First-principles data

With r²SCAN+D3(BJ), we obtain for a neutral O monovacancy (V$_\text{O}$) (next to 4 Ca and 1 Pt) in Ca$_2$PtO$_4$ (Pbam, no. 55) (vs. pure elements, 28 atoms/cell) a formation energy of 3.92 eV.
Calculations on a neutral Sb-on-Cu antisite in Gd3Cu3Sb4 (I-43d) (40-atom cell, from the pure elements) with r²SCAN (remark: doubtful) yield a formation energy of 3.24 eV.
Calculations on a neutral O interstitial in Tl4ZrTe4 (C2/m) (27-atom cell, from the pure elements) with HSE (remark: doubtful: it includes the strain energy of another functional's geometry) yield a formation energy of -1.85 eV.
Calculations on a neutral Al vacancy (next to 5 Al, 5 Co and 4 Ru) in RuCo3CuAl3 (P4mm) (32-atom cell, from the pure elements) with r²SCAN yield a formation energy of 3.90 eV.
With MS-PBEl, we obtain for a neutral H interstitial in La6Rh2CoPt (R3) (30-atom cell, from the pure elements) (remark: doubtful: it includes the strain energy of another functional's geometry) a formation energy of -0.57 eV.
Calculations on the neutral Br self-interstitial (Br$_\text{i}$) in WCl$_3$Br (Immm, no. 71) (vs. pure elements, 30 atoms/cell) with r²SCAN+D3(BJ) yield a formation energy of 1.22 eV.
Calculations on the neutral As self-interstitial (As$_\text{i}$) in Sc$_5$As$_3$ (P6$_3$/mcm, no. 193) (in the arsenic-rich limit, using a cell of 32 atoms) with GGA-PBEsol yield a formation energy of -1.32 eV.
Calculations on a neutral H interstitial in Mg5NiO6 (C2/m) (36-atom cell, from the pure elements) with WC (remark: doubtful: it includes the strain energy of another functional's geometry) yield a formation energy of 1.45 eV.
Calculations on the neutral Ba self-interstitial (Ba$_\text{i}$) in Ba$_3$Fe$_2$O$_5$Te (P4/mmm, no. 123) (vs. pure elements, 33 atoms/cell) with rMS-RPBEl (remark: not the ground state; doubtful: it includes the strain energy of another functional's geometry) yield a formation energy of 2.99 eV.
With HSE, we obtain for a neutral Cu-on-Pt antisite (Cu$_\text{Pt}$) (site 1 of 4) in Pt$_2$Cu$_3$ (Pm, no. 6) (in the copper-rich limit, using a cell of 30 atoms) (remark: doubtful: it includes the strain energy of another functional's geometry) a formation energy of -0.35 eV.
Calculations on a neutral Hg monovacancy (V$_\text{Hg}$) (site 3 of 3) in Hg$_3$Zn$_5$S$_8$ (Pm, no. 6) (vs. pure elements, 32 atoms/cell) with GGA-PBEsol (remark: doubtful) yield a formation energy of 2.50 eV.
Calculations on the neutral S self-interstitial (S$_\text{i}$) in In$_7$GaSe$_6$S$_2$ (P3m1, no. 156) (vs. pure elements, 48 atoms/cell) with N12 (remark: doubtful: it includes the strain energy of another functional's geometry) yield a formation energy of 0.99 eV.
Calculations on neutral N in an interstitial position (N$_\text{i}$) in orthorhombic YPdAl (vs. pure elements, 24 atoms/cell) with optB88-vdW (remark: doubtful: it includes the strain energy of another functional's geometry) yield a formation energy of -1.34 eV.
With rMS-RPBEl, we obtain for a neutral O vacancy in Cs2Sn2O3 (R-3m) (28-atom cell, from the pure elements) (remark: doubtful: it includes the strain energy of another functional's geometry) a formation energy of 3.65 eV.
With PET-OMat-S (machine-learned potential), we obtain for a neutral Hf monovacancy (V$_\text{Hf}$) in YHfGe (P4/nmm, no. 129) (vs. pure elements, 24 atoms/cell) a formation energy of 1.40 eV.
With HSE, we obtain for a neutral Al-on-Ag antisite (Al$_\text{Ag}$) (next to 12 Ag) in Ag$_7$Al (C2/m, no. 12) (in the silver-rich limit, using a cell of 32 atoms) (remark: doubtful: it includes the strain energy of another functional's geometry) a formation energy of -0.20 eV.
With OFR2, we obtain for a neutral Mo vacancy in Ta4NbMoC3 (P3m1) (36-atom cell, from the pure elements) (remark: doubtful: it includes the strain energy of another functional's geometry) a formation energy of 3.76 eV.
With PET-OMAD-S (machine-learned potential), we obtain for the neutral Sn self-interstitial (Sn$_\text{i}$) in AgAuSn (F$\bar{4}$3m, no. 216) (vs. pure elements, 24 atoms/cell) a formation energy of 0.94 eV.
Calculations on a neutral La monovacancy (V$_\text{La}$) (site 4 of 5) in La$_{12}$AgAl$_3$ (P4/mmm, no. 123) (vs. pure elements, 32 atoms/cell) with PET-OMat-S (machine-learned potential) (remark: doubtful: the cell's symmetry or starting geometry may have kept it from a lower structure) yield a formation energy of 0.71 eV.
Calculations on the neutral Ge self-interstitial (Ge$_\text{i}$) in CaPdRuGe$_2$ (I$\bar{4}$m2, no. 119) (vs. pure elements, 25 atoms/cell) with r²SCAN+SOC (remark: doubtful: it includes the strain energy of another functional's geometry) yield a formation energy of 3.65 eV.
With r²SCAN+rVV10, we obtain for a neutral Fe monovacancy (V$_\text{Fe}$) (next to 1 Co, 4 Fe and 3 Ni) in Fe$_6$CoNi (R$\bar{3}$m, no. 166) (vs. pure elements, 32 atoms/cell) a formation energy of 2.28 eV.
Calculations on a neutral S monovacancy (V$_\text{S}$) (next to 4 Ni) in CoNi$_5$S$_8$ (I$\bar{4}$m2, no. 119) (vs. pure elements, 28 atoms/cell) with r²SCAN yield a formation energy of 1.62 eV.
With r²SCAN+rVV10, we obtain for a neutral Nb vacancy (next to 8 Nb) in Nb3Mo (P4/mmm) (32-atom cell, Mo-rich) a formation energy of 2.63 eV.
With r²SCAN+rVV10, we obtain for the neutral Au self-interstitial (Au$_\text{i}$) in Au$_4$In$_7$Bi (P$\bar{4}$3m, no. 215) (vs. pure elements, 24 atoms/cell) a formation energy of 0.95 eV.